DFT results

Calculations on a two-dimensional (2D) nanosheet of HMnCl₃ with DFT-LDA yield an electron affinity of 4.3 eV.
Calculations on neutral V(Al) (site 2 of 2) in AlGaFe₂ (space group #221) (calculated in a cell of 32 atoms) with DFT (PBEsol) yield a density of states within about 0.4 eV of the Fermi level of 0.981 states/eV per atom, a spin polarisation near the Fermi level of -32.31 % and a largest spin moment on one atom of 1.725 μB.
Calculations on In substituting for Ga (3-fold site) in GaB3N2P2 (space group Cm) (1 in 4) with r2SCAN+D3(BJ) yield a density of states within about 0.4 eV of the Fermi level of 0.098 states/eV per atom.
Calculations on Ti substituting for W (site 3 of 5) in V2W5C2N5 (space group P3m1) (20% Ti) with HSE06 hybrid DFT yield a density of states within about 0.4 eV of the Fermi level of 0.347 states/eV per atom.
Calculations on Fe(Mn) (next to 3 Mn, 12 Ni and 1 Sc) in Ni₈Mn₃Sc (space group #156) (1 of 9 replaced) with DFT (PBEsol) yield a substitution energy of 0.3 eV.
Calculations on HfZr2TiTe8 (space group P2/m) with HSE06+D3(BJ) yield a density of states within about 0.4 eV of the Fermi level of 0.214 states/eV per atom.
With DFT (PBEsol), we obtain for a (110) slab of AlZnCuNi (space group #99) (d_slab = 8.2 Å) a work function of 4.8 eV.
Calculations on Zn₂CaP₂ (space group #164) with HSE06@PBE yield a calculated band gap of 1.6 eV.
With DFT (PBEsol), we obtain for Ru₄Mo₃W (space group #187) an elastic constant C33 of 585.1 GPa, an elastic constant C44 of 123.4 GPa, a Poisson's ratio (Hill average) of 0.312, a longitudinal speed of sound in a polycrystal of 6.188 km/s, a transverse speed of sound in a polycrystal of 3.232 km/s and an elastic Debye temperature of 442.9 K.
With DFT (PBEsol), we obtain for a (101̄0) slab of MnAgSe₂ (space group #164) (d_slab = 6.5 Å) a work function of 5.2 eV.
With DFT (PBEsol), we obtain for a neutral Cu vacancy (site 3 of 4) in Cu6InSi (space group Pmm2) (32-atom cell) a density of states within about 0.4 eV of the Fermi level of 0.306 states/eV per atom.
With HSE06 hybrid DFT, we obtain for Co2Zr3Ge4 (space group C2/m) a calculated band gap of 0.0 eV.
With DFT (PBEsol), we obtain for a neutral Sn-on-Te antisite in SrSnSeTe (space group Pmm2) (32-atom cell, from the pure elements) (remark: doubtful) a formation energy of 2.6 eV.
Calculations on Ni5Ag3 (space group Cmmm) with r2SCAN meta-GGA (remark: doubtful) yield a formation energy of 0.3 eV per atom.
With DFT-LDA, we obtain for neutral La(Ga) in GaCu₃La₂ (space group #69) (36-atom supercell, elemental reference states) (remark: doubtful: it includes the strain energy of another functional's geometry) a formation energy of 1.6 eV.
With BEEF-vdW, we obtain for GaAl₂Zn₂AuY₃ (space group #38) a density of states within about 0.4 eV of the Fermi level of 0.515 states/eV per atom and an energy of mixing from Y3AuZn2Al3 and Y3AuZn2Ga3 in the P-62m structure of -2.350 meV/atom.
With HSE06 hybrid DFT, we obtain for a neutral N interstitial in ZrAsS (space group C2/m) (30-atom cell, from the pure elements) (remark: doubtful: it includes the strain energy of another functional's geometry) a formation energy of 0.9 eV.
Calculations on Ga₃CuEu (space group #107) with DFT (PBEsol) (remark: not the ground state) yield a density of states within about 0.2 eV of the Fermi level of 1.257 states/eV per atom, a spin polarisation near the Fermi level of 73.37 % and a largest spin moment on one atom of 6.696 μB.
With DFT (PBEsol), we obtain for InAl3As2Sb2 (space group P3m1) a volume of 27 Å³ per atom.
With AM05, we obtain for neutral Cᵢ in AlB2-type NbB₂ (calculated in a cell of 24 atoms) a density of states within about 0.4 eV of the Fermi level of 0.298 states/eV per atom.
With PET-MAD-S 1.6 (machine-learned potential), we obtain for Mg₆SeS₂Te₃ (space group #157) a shear modulus (Hill average) of 16.87 GPa, a Young's modulus (Hill average) of 44.80 GPa, a highest zone-centre vibration of the computed cell of 338.1 cm⁻¹, an energy of mixing from Mg2SeTe and Mg2STe in the P3m1 structure of -1.107 meV/atom, a Poisson's ratio (Hill average) of 0.328 and a longitudinal speed of sound in a polycrystal of 4.487 km/s.
Calculations on a (112̄0) slab of AuPd₃Mg₄ (space group #166) (d_slab = 9.0 Å) with r2SCAN meta-GGA yield a surface energy of 1.1 J/m².
Calculations on a (100) slab of Au₄Ba₃ (space group #71) (d_slab = 10.9 Å) with MACE-MPA-0 (machine-learned potential) yield a surface energy of 0.5 J/m².
Calculations on chalcopyrite AlAgS₂ with PBEsol+D3 yield a formation energy of -0.9 eV per atom.